| crystal | space group | system | theory | remark | E_vac − EF [eV] |
|---|---|---|---|---|---|
| anti-rutile Ti2N | - | (001) face, 4.5 Å film | r²SCAN | - | 3.45 |
| PtCu4 | I4/mmm | (110) face, 5.8 Å film | HSE06 | - | 4.93 |
| InGaTe | - | (11-20) film, about 8 Å thick | PBEsol | - | 3.96 |
| YGaGe | P3m1 | (11-20) face, 10.3 Å film | WC | doubtful: the cell's symmetry or starting geometry may have kept it from a lower structure | 4.08 |
| Ag7Zn2Ga2 | Imm2 | (010) face, 17.6 Å film | HSE06 | - | 4.20 |
| Sc3Se | Cmcm | (001) face, 16.9 Å film | PBEsol | - | 3.26 |
| TiMo4 | R-3m | (0001) face, 13.6 Å film | LDA | - | 3.85 |
| SrCa3Zn | Cm | (010) face, 4.1 Å film | HSE12s | - | 2.61 |
| LaCoSb2 | P4/nmm | (101) face, 4.0 Å film | PBEsol | - | 4.23 |
| CaRhIrSn2 | P4/nmm | (100) face, 6.6 Å film | r²SCAN | - | 3.99 |
| TaPd3 | P63/mmc | (0001) face, 11.5 Å film | r²SCAN | - | 4.76 |
| SnMoSe4 | Cm | sheet, 1 layer | mBEEF | - | 5.72 |
| Zr8NO2 | - | (10-10) film, about 12 Å thick (on the ordered crystal's own axes) | TM | - | 3.22 |
| MgCo5Ga4 | P4/mmm | (101) face, 11.2 Å film | GAM | - | 3.83 |
| NiRhF6 | R-3 | (10-10) face, 4.3 Å film | LDA | - | 7.61 |
| In2Sn5 | Immm | (100) face, 6.7 Å film | PBEsol | - | 4.09 |
| Ni5As | C2/m | (110) face, 8.1 Å film | HSE06 | - | 4.93 |
| BaIr2Sn2 | I4/mmm | (100) surface, 6.7 Å film | optB88-vdW | - | 3.12 |
| CoPtNiAl | R3m | (11-20) surface, 4.0 Å film | HSE06 | doubtful | 4.55 |
| WSi | - | (101) film, about 11 Å thick, with C for the outermost Si | r²SCAN | - | 4.93 |
| Zr2TiNbN4 | P-6m2 | (11-20) face, 4.6 Å film | BEEF-vdW | - | 3.81 |
| Sc2SnO2 | I4/mmm | (100) face, 5.3 Å film | LDA | - | 3.80 |
| PtZn3 | I4/mmm | (100) face, 3.8 Å film | HSE06 | - | 4.03 |
| FeRh2Al3 | P4/mmm | (110) face, 4.1 Å film | r²SCAN | - | 4.66 |
| V2Se | P4/nmm | sheet, 1 layer | HISS+SOC | - | 4.13 |
| La2Rh2Bi | - | (100) film, about 8 Å thick (on the ordered crystal's own axes) | PBEsol | - | 2.91 |
| PtNiCu3 | Imm2 | (110) face, 8.4 Å film | AM05 | - | 5.03 |
| Sc6MnAs2 | P-62m | (10-10) surface, 18.7 Å film | TASK | - | 2.48 |
| ReB2-type RuB2 | - | (10-10) face, 10.0 Å film | r²SCAN | - | 4.95 |
| CaCuAl | I4/mmm | (100) face, 8.6 Å film | HSE06 | - | 3.29 |
| Sn2MnTe4 | C2/m | (110) surface, 11.7 Å film | TM | - | 4.65 |
| Co3PtNi3 | P63/m | (0001) face, 10.2 Å film | HSE06 | doubtful: the run may have ended in a false, metastable or unconverged electronic or spin state | 4.40 |